{"compound": "Ga₂Rh₂Y", "space_group": "P4/nmm", "system": "(100) surface plane, 6.3 Å film", "method": "r²SCAN+SOC", "remark": "doubtful: it includes the strain energy of another functional's geometry", "specific surface energy [J/m²]": 1.52}
{"compound": "Ir4Co", "space_group": "I4/m", "system": "(110) surface, 4.2 Å film", "method": "SevenNet-l3i5 (machine-learned potential)", "specific surface energy [J/m²]": 3.13}
{"compound": "Zn₃Fe₄", "space_group": "I4/mmm", "system": "(101) surface plane, 8.6 Å film", "method": "WC", "remark": "doubtful: it includes the strain energy of another functional's geometry", "specific surface energy [J/m²]": 2.54}
{"compound": "AuFeSb₄", "space_group": "P2₁/c", "system": "(010) surface plane, 12.8 Å film", "method": "HSE06", "remark": "doubtful: it includes the strain energy of another functional's geometry", "specific surface energy [J/m²]": 0.29}
{"compound": "Ga₃ZnY₄", "space_group": "Imm2", "system": "(010) surface plane, 4.3 Å film", "method": "PBEsol", "specific surface energy [J/m²]": 1.34}
{"compound": "Cu₂Sr₃Ge₃", "space_group": "Cmcm", "system": "(001) surface plane, 7.9 Å film", "method": "PBEsol", "specific surface energy [J/m²]": 1.00}
{"compound": "Nb₃CN₂", "space_group": "Immm", "system": "(001) surface plane, 14.1 Å film", "method": "PBEsol", "specific surface energy [J/m²]": 2.17}
{"compound": "ZnNiCaSr", "space_group": "R3m", "system": "(11-20) surface plane, 8.3 Å film", "method": "PBEsol", "specific surface energy [J/m²]": 0.75}
{"compound": "Ag3Sn", "space_group": "P63/mmc", "system": "(0001) surface, 9.5 Å film", "method": "r2SCAN", "specific surface energy [J/m²]": 0.69}
{"compound": "Hf₂CN", "space_group": "I4₁/amd", "system": "(001) surface plane, 9.1 Å film", "method": "r²SCAN+D3(BJ)-ATM", "specific surface energy [J/m²]": 1.95}
{"compound": "ordered W₀.₅Mo₀.₅", "space_group": "P4/nmm", "system": "(100) surface plane, 6.7 Å film", "method": "PBEsol", "specific surface energy [J/m²]": 3.42}
{"compound": "Sn₄Pd₃", "space_group": "R-3m", "system": "(10-11) surface plane, 11.0 Å film", "method": "PBEsol", "specific surface energy [J/m²]": 0.86}
{"compound": "Ba3Si2As4", "space_group": "C2/c", "system": "(001) surface, 12.9 Å film", "method": "PET-OMat-S (machine-learned potential)", "specific surface energy [J/m²]": 0.29}
{"compound": "In4GaP5", "space_group": "I-4m2", "system": "(100) surface, 8.2 Å film", "method": "PBEsol", "specific surface energy [J/m²]": 0.70}
{"compound": "GaFeZr₄", "space_group": "P4/mcc", "system": "(110) surface plane, 13.7 Å film", "method": "HISS", "remark": "doubtful: it includes the strain energy of another functional's geometry", "specific surface energy [J/m²]": 1.57}
{"compound": "Sc₂BaS₃", "space_group": "P-3m1", "system": "(11-20) surface plane, 9.5 Å film", "method": "HSE06", "remark": "doubtful: it includes the strain energy of another functional's geometry", "specific surface energy [J/m²]": 0.75}